Relaxed structures from a DFT study of interstitial H near the interface of amorphous SiO2 on β-Ga2O3(010)

They can include metastable forms and reference structures, such as a clean host or a free molecule. Learned potentials proposed many of the starting structures, and made any amorphous part.

A periodic cell (Ga64HO176Si40, charge +1), relaxed in HSE06:
281
Lattice="12.2476 0 0 -2.7362 11.2917 0 0 0 24.9266" pbc="T T T"
O 1.22 3.119 0.084
O 9.944 2.731 0.444
O 8.758 5.144 0.353
Ga 4.046 1.186 0.499
Ga 6.709 5.046 0.517
Ga 9.792 6.728 0.48
O 7.611 10.501 0.503
Ga 0.215 4.541 0.579
O 6.08 1.368 0.821
O 5.213 4.16 0.81
O 4.596 7.03 0.796
O 8.418 8.066 0.779
O 4.027 9.643 0.818
O 1.128 6.113 0.877
O 2.246 0.656 1.042
Ga 5.63 10.389 0.993
Ga -2.15 11.233 0.998
O 0.538 8.906 1.076
Ga 2.904 6.331 1.221
O -1.483 6.804 2.053
H 1.025 10.27 2.066
O -0.694 4.109 2.181
Ga 0.421 7.437 2.218
O -2.233 9.801 2.189
O 0.03 1.169 2.329
O 3.829 2.046 2.326
O 6.929 5.843 2.271
Ga 3.109 9.392 2.311
Ga 7.092 1.522 2.406
O 7.842 3.196 2.393
Ga 9.765 3.392 2.401
Ga 4.467 3.795 2.355
Ga 5.7 7.176 2.399
O 6.355 8.912 2.364
O 8.352 0.175 2.523
Ga 1.903 1.719 2.523
O 3.142 5.071 2.526
O 2.462 7.652 2.504
Ga 8.285 9.057 2.496
O 1.774 10.658 2.566
O 9.259 4.801 3.726
Ga 9.906 6.54 3.709
Ga -1.127 9.887 3.747
Ga 11.252 0.875 3.799
O 10.041 2.242 3.831
Ga 0.301 4.274 3.753
Ga 7.255 4.54 3.774
O 0.882 6.031 3.842
O 0.021 8.473 3.793
O 2.306 0.345 3.902
O 6.103 1.211 3.911
O 1.565 2.94 3.869
O 5.429 3.929 3.917
O 4.743 6.89 3.915
O 8.641 7.872 3.858
O 4.023 9.592 3.912
O 7.84 10.423 3.869
Ga 4.292 0.642 3.992
Ga 2.881 6.287 4.026
Ga 5.833 10.203 3.972
O 7.762 3.148 5.337
O -0.674 4.01 5.29
O 7.017 5.665 5.344
O -1.446 6.693 5.307
O -2.055 9.686 5.334
O -0.025 1.058 5.354
Ga 7.125 1.409 5.447
Ga 1.794 1.682 5.397
O 3.766 1.96 5.383
Ga 9.736 3.403 5.369
Ga 5.786 7.02 5.44
Ga 0.378 7.315 5.369
O 2.361 7.6 5.408
O 6.373 8.804 5.378
Ga 8.362 9.058 5.412
Ga 2.99 9.354 5.415
O 8.345 0.042 5.476
Ga 4.41 3.722 5.456
O 3.169 5.079 5.467
O 1.76 10.711 5.468
O 9.993 2.165 6.821
Ga 0.335 4.207 6.816
O 9.234 4.687 6.803
Ga 9.79 6.46 6.84
O 2.308 0.32 6.911
Ga 11.218 0.819 6.878
O 6.09 1.166 6.945
O 1.558 2.845 6.863
Ga 7.237 4.452 6.875
O 0.915 5.962 6.888
O 8.592 7.85 6.853
O 0.131 8.44 6.915
Ga -1.044 9.835 6.883
Ga 5.822 10.095 6.944
O 7.846 10.362 6.885
Ga 4.281 0.565 7.016
O 5.39 3.874 6.997
Ga 2.93 6.224 7.005
O 4.792 6.82 6.964
O 3.974 9.519 6.952
Ga 1.8 1.638 8.333
O 7.755 3.045 8.325
Ga 9.758 3.287 8.335
O -0.664 3.92 8.316
O 8.31 0.007 8.44
O -0.001 0.944 8.394
O 7.112 5.643 8.384
O -1.484 6.595 8.395
Ga 0.362 7.193 8.449
O 2.356 7.541 8.427
O 6.338 8.78 8.406
Ga 8.345 9.04 8.365
O -2.049 9.591 8.404
Ga 7.055 1.339 8.504
O 3.771 1.928 8.493
O 3.164 5.028 8.48
Ga 5.835 6.965 8.509
Ga 2.967 9.298 8.49
O 1.738 10.669 8.54
Ga 4.453 3.719 8.636
O 9.334 4.531 9.747
O 10.114 2.061 9.837
O 1.437 2.718 9.834
O 8.528 7.764 9.776
Ga 11.28 0.701 9.948
Ga 0.286 4.137 9.854
Ga 7.386 4.33 9.885
O 0.908 5.852 9.922
Ga 9.725 6.351 9.897
Ga 5.811 10.11 9.884
O 7.823 10.322 9.868
O 2.271 0.142 9.991
O 6.024 1.16 10.027
Ga 2.898 6.239 9.99
O 4.794 6.835 9.996
O -0.072 8.174 10.039
O 3.963 9.559 9.999
Ga -1.082 9.66 9.97
Ga 4.214 0.588 10.073
O 5.544 4.075 10.08
O 7.885 3.054 11.221
Ga 1.76 1.599 11.292
Ga 9.748 3.144 11.317
O 3.502 5.009 11.343
O 2.385 7.524 11.324
Ga 8.137 8.703 11.324
O 3.595 1.834 11.436
O -0.641 3.788 11.436
Ga 5.322 5.702 11.368
O 7.255 5.674 11.397
O 9.903 9.547 11.411
O 8.166 0.092 11.502
O 6.326 9.137 11.523
O 0.056 0.781 11.606
Ga 7 1.528 11.573
Ga 3.087 9.165 11.598
O 9.868 6.135 11.698
Ga 0.592 7.135 11.664
O 1.63 10.375 11.785
Ga 3.447 3.475 12.217
Si 8.435 6.199 12.484
Si -2.252 10.735 12.512
O 1.638 3.128 12.562
Si 5.576 10.15 12.595
O -0.014 8.5 12.721
Si 0.297 4.104 12.789
O 0.601 5.651 12.764
O 8.144 7.724 12.847
O 9.835 2.28 12.912
O -0.705 11.054 12.862
O 5.911 1.548 12.985
O 4.167 9.535 12.994
Si 0.56 9.954 12.979
O 5.093 6.232 13.117
O 4.594 3.735 13.746
O 9.051 10.409 13.732
O 8.535 5.252 13.777
O 6.452 10.63 13.833
O -0.388 3.456 14.092
Si 5.744 2.531 14.203
Si 10.536 2.539 14.322
Si 4.551 5.384 14.329
O 1.085 10.027 14.504
O 7.088 3.273 14.581
Si 7.8 10.857 14.681
O 3.008 5.549 14.814
O 10.822 1.106 15.039
Si 8.305 4.241 15.004
O 9.598 3.367 15.333
O 5.107 1.78 15.453
O 5.533 5.442 15.575
O 1.312 7.54 15.558
Si 1.264 9.149 15.851
O 7.687 9.92 15.97
Si 2.323 6.364 16.054
O 7.947 4.993 16.377
O 7.048 7.409 16.413
O 2.666 9.576 16.525
O 5.187 9.247 16.636
Si 6.642 5.886 16.659
O 3.578 7.121 16.756
Si 6.751 8.925 16.826
O 3.108 1.481 17.018
Si 4.634 1.996 16.965
O 0.133 9.492 16.957
O 1.573 5.337 17.085
Si 3.806 8.667 17.202
O 4.713 3.559 17.384
O 5.565 1.179 18.004
O 0.777 1.889 18.236
O 6.115 5.592 18.164
Si 2.295 1.403 18.408
O 10.506 2.199 18.374
O 7.022 9.052 18.396
O 8.737 11.004 18.424
O 7.951 2.072 18.534
Si 1.033 5.532 18.62
Si -0.033 9.702 18.556
Si 5.251 4.345 18.709
O -0.576 5.466 18.745
O 3.684 8.642 18.822
Si 11.703 1.25 18.874
O -0.502 11.188 18.929
O 1.565 7 18.99
O -1.169 8.673 19.034
Si 6.502 1.772 19.184
Si 9.249 2.724 19.232
O 9.367 4.326 19.369
O 1.313 9.495 19.426
Si 7.85 10.008 19.359
O 3.056 2.354 19.46
O 6.017 3.258 19.633
O 4.037 4.841 19.643
Si 2.327 8.256 19.625
O 1.539 4.461 19.732
Si 10.524 5.329 19.878
Si 2.927 3.789 20.199
O 9.797 6.728 20.159
Si 10.14 8.287 20.269
O 8.768 9.096 20.295
O 6.893 10.868 20.334
O 6.469 0.752 20.427
O 11.657 1.192 20.513
O 9.271 2.148 20.748
Si 10.174 0.873 21.165
O 2.599 7.902 21.165
O -1.024 4.897 21.296
O -1.382 8.655 21.668
Si 5.753 0.431 21.84
O 4.232 0.974 21.801
O 3.137 3.454 21.767
O 3.224 10.166 22.21
Si 3.386 2.084 22.644
Si 2.866 8.636 22.569
O 10.089 0.601 22.71
Si 11.085 4.231 22.74
O -0.269 2.888 22.814
O 1.903 1.464 22.938
O 9.508 3.835 22.945
O 6.514 1.278 22.986
O 4.086 7.764 23.245
Si -1.831 8.754 23.197
O 8.863 9.309 23.383
O 1.565 8.527 23.53
Si 0.749 2.13 23.813
O 10.428 7.317 23.872
O 6.342 6.212 24.046
O -0.834 9.762 23.987
O 4.038 2.395 24.063
O -0.878 5 24.14
Si 5.298 7.404 24.222
O 6.255 8.762 24.282
Ga 10.204 0.968 24.436
Si 7.021 1.597 24.435
O 7.5 3.179 24.438
O -0.143 0.898 24.502
Si 9.026 3.75 24.457
Si 0.725 9.53 24.523
Si 7.821 9.089 24.566
O 1.541 10.887 24.573
O 8.337 0.678 24.786

A periodic cell (Ga64HO176Si40, charge -1), relaxed in HSE06:
281
Lattice="12.2476 0 0 -2.7362 11.2917 0 0 0 24.9266" pbc="T T T"
O 1.135 3.14 0.122
O 8.705 5.128 0.311
O 9.933 2.725 0.426
Ga 2.851 5.638 0.352
Ga 4.068 1.167 0.517
Ga 6.697 5.223 0.528
Ga 9.769 6.708 0.498
O 7.733 10.549 0.545
Ga 0.087 4.549 0.644
O 6.097 1.312 0.802
O 4.8 7.176 0.836
O 8.421 8.087 0.78
O 3.994 9.72 0.823
O 5.456 4.036 0.875
O 2.225 0.673 1.025
O 0.944 6.064 1.033
Ga 5.634 10.358 1.01
Ga -2.193 11.266 1.011
O 0.534 8.953 1.074
O -1.567 6.796 2.072
H 1.042 10.242 2.054
O -0.773 4.051 2.246
Ga 0.54 7.441 2.196
O -2.232 9.828 2.203
O 0.02 1.198 2.341
O 3.848 2.046 2.318
Ga 4.468 3.841 2.32
O 6.984 5.92 2.314
Ga 3.104 9.316 2.298
Ga 7.083 1.524 2.382
O 7.854 3.188 2.419
Ga 9.732 3.357 2.443
O 3.102 5.011 2.404
Ga 5.695 7.234 2.404
O 6.388 8.985 2.396
O 8.384 0.212 2.51
Ga 1.915 1.746 2.502
Ga 8.306 9.066 2.506
O 1.791 10.665 2.534
O 2.393 7.696 2.638
Ga 7.241 4.582 3.745
Ga 9.89 6.539 3.717
Ga -1.116 9.883 3.739
Ga 11.26 0.887 3.817
Ga 0.293 4.276 3.762
O 9.237 4.789 3.797
Ga 2.879 6.255 3.8
O -0.016 8.447 3.787
O 2.307 0.352 3.895
Ga 4.298 0.636 3.945
O 6.106 1.217 3.901
O 10.011 2.212 3.881
O 1.549 2.928 3.875
O 5.444 3.933 3.904
O 0.88 5.996 3.928
O 4.75 6.898 3.911
O 8.634 7.89 3.886
O 4.047 9.618 3.904
O 7.86 10.44 3.914
Ga 5.844 10.24 3.956
O -0.687 3.991 5.307
O -1.453 6.69 5.32
Ga 0.395 7.307 5.337
O -2.053 9.706 5.339
O -0.018 1.068 5.376
Ga 7.123 1.418 5.428
Ga 1.799 1.691 5.375
O 3.775 1.96 5.385
O 7.751 3.153 5.382
Ga 9.716 3.42 5.372
Ga 4.399 3.747 5.415
O 3.176 5.106 5.395
O 7.014 5.682 5.356
Ga 5.771 7.032 5.423
O 6.372 8.819 5.406
Ga 8.362 9.074 5.409
Ga 2.994 9.332 5.379
O 1.764 10.706 5.438
O 8.355 0.062 5.481
O 2.362 7.598 5.463
O 9.982 2.172 6.839
Ga 0.329 4.218 6.811
O 9.229 4.695 6.84
Ga 9.791 6.47 6.84
O 2.309 0.33 6.918
Ga 4.28 0.577 6.949
Ga 11.21 0.832 6.881
O 6.088 1.175 6.934
O 1.561 2.86 6.854
Ga 7.223 4.46 6.852
O 0.903 5.963 6.922
Ga 2.916 6.261 6.905
O 8.598 7.864 6.865
O 0.116 8.438 6.915
O 3.967 9.54 6.943
Ga -1.043 9.841 6.875
Ga 5.816 10.095 6.921
O 7.848 10.374 6.913
O 5.376 3.884 6.979
O 4.79 6.838 6.959
Ga 1.789 1.66 8.307
O 7.745 3.053 8.346
Ga 9.75 3.308 8.326
O -0.664 3.919 8.324
O 8.311 0.009 8.438
O -0.005 0.959 8.405
O 3.155 5.069 8.439
O 7.098 5.642 8.389
O -1.489 6.6 8.409
Ga 0.359 7.206 8.43
O 2.343 7.566 8.44
O 6.339 8.788 8.42
Ga 8.348 9.051 8.357
O -2.046 9.609 8.411
Ga 7.059 1.341 8.48
O 3.761 1.96 8.49
Ga 5.828 6.974 8.489
Ga 2.954 9.32 8.468
O 1.733 10.702 8.511
Ga 4.438 3.762 8.6
O 10.101 2.068 9.846
O 1.445 2.727 9.832
Ga 0.292 4.147 9.849
O 9.327 4.535 9.764
O 8.529 7.774 9.778
Ga 7.364 4.331 9.87
O 0.9 5.863 9.941
Ga 2.891 6.276 9.939
Ga 9.719 6.358 9.901
Ga 5.795 10.099 9.866
O 7.824 10.327 9.896
O 2.28 0.147 10.002
Ga 4.205 0.664 9.983
Ga 11.272 0.713 9.952
O 6.025 1.175 10.01
O 4.789 6.859 9.982
O -0.07 8.18 10.043
O 3.941 9.579 9.995
Ga -1.073 9.668 9.967
O 5.518 4.088 10.074
O 7.863 3.077 11.236
Ga 1.768 1.595 11.278
Ga 9.733 3.175 11.301
O 3.481 5.033 11.321
Ga 5.3 5.72 11.344
O 2.393 7.521 11.329
Ga 8.127 8.733 11.305
O 3.606 1.836 11.427
O -0.636 3.79 11.435
O 7.231 5.69 11.392
O 9.91 9.55 11.418
O 8.157 0.103 11.5
O 6.306 9.139 11.516
O 0.064 0.786 11.616
Ga 6.992 1.536 11.553
Ga 3.071 9.173 11.595
O 9.846 6.129 11.708
Ga 0.602 7.126 11.652
O 1.622 10.346 11.84
Ga 3.449 3.49 12.169
Si 8.406 6.218 12.473
Si -2.249 10.736 12.516
O 1.648 3.127 12.559
Si 5.561 10.155 12.582
O -0.023 8.461 12.748
Si 0.306 4.1 12.782
O 0.604 5.647 12.776
O 8.133 7.748 12.832
O 9.822 2.311 12.904
O -0.707 11.031 12.892
O 5.918 1.554 12.981
O 4.16 9.538 12.993
Si 0.55 9.918 13.004
O 5.065 6.256 13.098
O 4.599 3.753 13.717
O 9.042 10.424 13.735
O 8.483 5.279 13.78
O 6.44 10.633 13.824
O -0.377 3.448 14.088
Si 5.734 2.543 14.187
Si 10.528 2.557 14.309
Si 4.543 5.395 14.306
O 1.058 9.999 14.539
O 7.081 3.266 14.604
Si 7.783 10.87 14.671
O 3.009 5.546 14.825
O 10.792 1.122 15.032
Si 8.29 4.255 14.998
O 9.601 3.403 15.318
O 5.066 1.802 15.428
O 5.539 5.458 15.544
O 1.306 7.521 15.597
Si 1.256 9.131 15.882
O 7.665 9.945 15.971
Si 2.329 6.349 16.075
O 7.94 5.005 16.376
O 7.044 7.427 16.391
O 2.662 9.561 16.547
Si 6.634 5.904 16.638
O 5.178 9.248 16.667
O 3.586 7.11 16.771
Si 6.747 8.937 16.828
Si 4.613 2.019 16.946
O 3.091 1.494 17.02
O 0.138 9.483 16.996
O 1.589 5.314 17.103
Si 3.8 8.655 17.232
O 4.692 3.584 17.359
O 5.555 1.205 17.974
O 6.093 5.62 18.138
O 0.778 1.879 18.25
Si 2.301 1.41 18.424
O 10.5 2.164 18.356
O 7.037 9.044 18.395
O 8.757 10.984 18.436
O 7.944 2.065 18.513
Si 1.034 5.523 18.634
Si -0.026 9.698 18.595
Si 5.235 4.367 18.685
O -0.574 5.448 18.739
O 3.676 8.626 18.848
Si 11.704 1.234 18.881
O 1.557 6.998 18.983
O -1.185 8.687 19.046
O -0.47 11.197 18.951
Si 6.489 1.787 19.165
Si 9.247 2.702 19.215
O 9.373 4.303 19.337
Si 7.856 9.998 19.372
O 3.063 2.377 19.456
O 1.311 9.473 19.471
O 6.02 3.284 19.593
O 4.029 4.86 19.625
Si 2.326 8.23 19.668
O 1.539 4.464 19.754
Si 10.515 5.316 19.868
O 9.769 6.714 20.096
Si 2.937 3.804 20.217
Si 10.128 8.264 20.275
O 8.759 9.08 20.312
O 6.896 10.866 20.331
O 6.434 0.775 20.403
O 11.652 1.19 20.514
O 9.261 2.132 20.727
Si 10.17 0.871 21.175
O 2.609 7.829 21.188
O -1.052 4.91 21.292
O -1.383 8.588 21.666
Si 5.716 0.419 21.817
O 4.215 1.013 21.792
O 3.172 3.481 21.773
O 3.149 10.139 22.088
Si 2.893 8.619 22.577
O 10.094 0.614 22.714
Si 3.395 2.115 22.674
Si 11.051 4.232 22.741
O -0.265 2.914 22.785
O 1.902 1.527 22.945
O 9.482 3.818 22.914
O 6.515 1.182 22.978
O 4.191 7.894 23.223
Si -1.817 8.732 23.205
O 8.897 9.334 23.375
O 1.593 8.521 23.533
Si 0.732 2.17 23.822
O 10.399 7.303 23.884
O -0.796 9.742 23.936
O 6.402 6.317 23.994
O 4.051 2.406 24.09
O -0.953 4.983 24.145
Si 5.349 7.505 24.273
O 6.299 8.9 24.291
Si 7.043 1.526 24.419
O 7.521 3.076 24.358
Si 8.989 3.724 24.433
O -0.139 0.918 24.476
Ga 10.207 0.976 24.456
Si 0.748 9.531 24.513
O 1.531 10.909 24.512
Si 7.872 9.147 24.582
O 8.361 0.608 24.767

A periodic cell (Ga64HO176Si40, net moment 1 μB), relaxed in HSE06:
281
Lattice="12.2476 0 0 -2.7362 11.2917 0 0 0 24.9266" pbc="T T T"
O 1.176 3.131 0.085
O 8.74 5.137 0.329
O 9.943 2.728 0.426
Ga 4.053 1.185 0.5
Ga 6.718 5.156 0.525
Ga 9.766 6.73 0.51
O 7.688 10.538 0.531
Ga 0.121 4.519 0.597
O 6.086 1.345 0.805
O 5.346 4.106 0.827
O 4.758 7.138 0.842
O 8.414 8.086 0.789
O 4.004 9.7 0.805
Ga 2.826 6.196 0.942
O 2.231 0.668 1.031
O 0.916 6.076 1.026
Ga 5.631 10.376 0.995
Ga -2.181 11.261 1.006
O 0.515 8.936 1.075
O -1.557 6.826 2.094
H 1.026 10.257 2.057
O -0.757 4.073 2.215
Ga 0.416 7.445 2.212
O -2.231 9.824 2.201
O 0.021 1.194 2.335
O 3.834 2.058 2.309
Ga 4.46 3.832 2.315
O 6.98 5.886 2.304
Ga 3.094 9.325 2.275
Ga 7.08 1.521 2.386
O 7.844 3.19 2.405
Ga 9.737 3.366 2.422
Ga 5.722 7.215 2.413
O 2.452 7.597 2.43
O 6.376 8.968 2.39
O 8.365 0.197 2.512
Ga 1.907 1.742 2.506
O 3.122 5.068 2.459
Ga 8.297 9.079 2.509
O 1.779 10.64 2.559
Ga 0.287 4.286 3.749
Ga 9.864 6.539 3.732
Ga -1.117 9.894 3.743
Ga 11.254 0.889 3.809
Ga 7.24 4.558 3.761
O 9.239 4.789 3.777
O 0.025 8.477 3.793
O 2.307 0.359 3.893
O 6.098 1.218 3.9
O 10.015 2.224 3.861
O 1.554 2.948 3.863
O 5.424 3.939 3.896
O 0.873 6.024 3.895
Ga 2.876 6.294 3.916
O 4.75 6.9 3.913
O 8.617 7.891 3.882
O 4.018 9.588 3.884
O 7.85 10.442 3.901
Ga 4.293 0.638 3.962
Ga 5.826 10.22 3.953
O -0.685 4.007 5.295
O -1.46 6.704 5.318
O -2.051 9.699 5.334
O -0.019 1.071 5.364
Ga 7.116 1.418 5.432
Ga 1.797 1.698 5.379
O 3.768 1.965 5.378
O 7.746 3.155 5.359
Ga 9.72 3.42 5.367
Ga 4.4 3.741 5.426
O 3.171 5.101 5.424
O 7.01 5.676 5.351
Ga 5.775 7.031 5.434
Ga 0.381 7.308 5.355
O 2.366 7.601 5.395
O 6.363 8.819 5.395
Ga 8.356 9.08 5.413
Ga 2.989 9.352 5.387
O 8.332 0.047 5.469
O 1.759 10.714 5.451
O 9.983 2.174 6.826
Ga 0.33 4.218 6.808
O 9.227 4.696 6.822
Ga 9.782 6.472 6.844
O 2.307 0.331 6.912
Ga 11.213 0.834 6.876
O 6.084 1.176 6.937
O 1.56 2.86 6.855
Ga 7.224 4.459 6.862
O 0.909 5.969 6.899
O 8.589 7.866 6.859
O 0.128 8.443 6.911
O 3.962 9.53 6.941
Ga -1.041 9.842 6.877
Ga 5.813 10.097 6.926
O 7.844 10.377 6.897
Ga 4.277 0.577 6.98
O 5.376 3.883 6.982
Ga 2.923 6.243 6.951
O 4.786 6.834 6.962
Ga 1.791 1.654 8.316
O 7.746 3.054 8.333
Ga 9.751 3.303 8.326
O -0.665 3.925 8.315
O 8.306 0.01 8.433
O -0.005 0.957 8.397
O 7.101 5.647 8.385
O -1.488 6.603 8.402
Ga 0.36 7.204 8.438
O 2.349 7.556 8.423
O 6.335 8.789 8.411
Ga 8.344 9.053 8.361
O -2.047 9.603 8.404
Ga 7.054 1.344 8.488
O 3.764 1.946 8.49
O 3.156 5.05 8.456
Ga 5.829 6.974 8.498
Ga 2.956 9.313 8.475
O 1.731 10.689 8.523
Ga 4.443 3.744 8.613
O 10.105 2.069 9.837
O 1.439 2.726 9.83
Ga 0.287 4.146 9.847
O 9.328 4.537 9.753
O 8.527 7.774 9.775
Ga 11.274 0.712 9.948
Ga 7.372 4.334 9.875
O 0.902 5.862 9.926
Ga 9.72 6.358 9.899
Ga 5.799 10.108 9.871
O 7.822 10.329 9.878
O 2.273 0.149 9.995
Ga 4.206 0.634 10.022
O 6.023 1.17 10.015
Ga 2.893 6.259 9.961
O 4.788 6.849 9.987
O -0.07 8.182 10.039
O 3.948 9.572 9.992
Ga -1.079 9.668 9.967
O 5.528 4.084 10.073
O 7.872 3.068 11.225
Ga 1.762 1.6 11.282
Ga 9.738 3.164 11.305
O 3.488 5.023 11.329
O 2.387 7.526 11.32
Ga 8.13 8.721 11.314
O 3.598 1.839 11.429
O -0.64 3.793 11.431
Ga 5.308 5.713 11.354
O 7.24 5.685 11.39
O 9.904 9.551 11.412
O 8.16 0.1 11.496
O 6.314 9.141 11.515
O 0.058 0.786 11.609
Ga 6.994 1.534 11.56
Ga 3.075 9.174 11.593
O 9.854 6.133 11.702
Ga 0.596 7.135 11.657
O 1.623 10.363 11.815
Ga 3.445 3.485 12.192
Si 8.417 6.21 12.477
Si -2.252 10.738 12.513
O 1.641 3.129 12.557
Si 5.566 10.155 12.584
O -0.02 8.482 12.735
Si 0.3 4.104 12.782
O 0.601 5.651 12.765
O 8.135 7.738 12.838
O 9.827 2.297 12.903
O -0.708 11.045 12.877
O 5.912 1.552 12.979
O 4.162 9.538 12.989
Si 0.553 9.937 12.994
O 5.078 6.245 13.105
O 4.595 3.744 13.729
O 9.043 10.416 13.73
O 8.502 5.265 13.775
O 6.444 10.633 13.825
O -0.385 3.455 14.085
Si 5.736 2.536 14.193
Si 10.53 2.55 14.311
Si 4.546 5.39 14.315
O 1.067 10.014 14.526
O 7.082 3.267 14.593
Si 7.789 10.864 14.674
O 3.009 5.551 14.818
O 10.805 1.115 15.031
Si 8.294 4.248 14.999
O 9.598 3.386 15.321
O 5.082 1.787 15.435
O 5.536 5.446 15.556
O 1.311 7.533 15.578
Si 1.261 9.141 15.87
O 7.673 9.934 15.969
Si 2.329 6.359 16.064
O 7.943 5.001 16.373
O 7.039 7.418 16.392
O 2.665 9.57 16.539
Si 6.636 5.894 16.645
O 5.183 9.253 16.662
O 3.586 7.119 16.763
Si 6.749 8.93 16.827
O 3.098 1.48 17.017
Si 4.622 2.003 16.951
O 0.138 9.483 16.984
O 1.587 5.328 17.093
Si 3.804 8.663 17.223
O 4.703 3.567 17.366
O 5.557 1.186 17.985
O 6.103 5.604 18.147
O 0.779 1.875 18.239
Si 2.3 1.4 18.416
O 10.503 2.159 18.354
O 7.042 9.032 18.394
O 8.757 10.977 18.429
O 7.946 2.054 18.515
Si 1.036 5.526 18.626
Si -0.027 9.694 18.584
Si 5.244 4.352 18.691
O -0.574 5.454 18.728
O 3.679 8.631 18.84
Si 11.706 1.228 18.873
O -0.482 11.187 18.945
O 1.564 6.993 18.997
O -1.174 8.673 19.046
Si 6.495 1.773 19.17
Si 9.249 2.697 19.211
O 9.371 4.299 19.327
Si 7.86 9.991 19.366
O 3.061 2.362 19.454
O 1.313 9.478 19.459
O 6.021 3.266 19.606
O 4.033 4.846 19.627
O 1.537 4.456 19.738
Si 2.33 8.238 19.658
Si 10.515 5.311 19.852
O 9.773 6.707 20.106
Si 2.933 3.793 20.203
Si 10.133 8.258 20.272
O 8.768 9.08 20.312
O 6.896 10.857 20.326
O 6.452 0.758 20.411
O 11.656 1.18 20.508
O 9.27 2.132 20.728
Si 10.173 0.862 21.164
O 2.614 7.864 21.188
O -1.046 4.888 21.273
O -1.383 8.579 21.672
Si 5.739 0.424 21.828
O 4.228 0.992 21.794
O 3.156 3.468 21.764
O 3.195 10.153 22.157
Si 2.895 8.625 22.585
O 10.091 0.596 22.706
Si 3.392 2.1 22.652
Si 11.062 4.214 22.718
O -0.271 2.885 22.778
O 1.905 1.492 22.93
O 9.489 3.814 22.916
O 6.518 1.238 22.977
O 4.161 7.833 23.244
Si -1.812 8.733 23.206
O 8.893 9.317 23.384
O 1.595 8.523 23.546
Si 0.741 2.147 23.802
O 10.438 7.317 23.916
O -0.799 9.759 23.936
O 6.402 6.288 24.021
O 4.042 2.406 24.07
O -0.919 4.977 24.114
Si 5.347 7.472 24.263
O 6.287 8.86 24.287
Ga 10.206 0.975 24.438
Si 7.034 1.567 24.423
O 7.515 3.13 24.398
Si 9.012 3.738 24.435
O -0.139 0.909 24.481
Si 0.739 9.533 24.517
O 1.538 10.901 24.55
Si 7.857 9.133 24.578
O 8.35 0.645 24.772
